Computed values

diamond cubic Si [Fd-3m], Ga on Si's site next to interstitial Fe, charge 0, spin 3/2, about C3v symmetry, nucleus: Si with 4 Si at 2.35 to 2.39 Å and 1 Fe at 2.79 Å, 2.79 Å from the atom with the most spin, mean of 3 alike
functional: PBEsol on HSE06 geometries
remark: the isotropic part lacks core polarization
isotropic HFCC of ²⁹Si: -5.69 MHz
²⁹Si anisotropic HFCC A_aniso (A∥ = A_iso + 2A_aniso): 0.73 MHz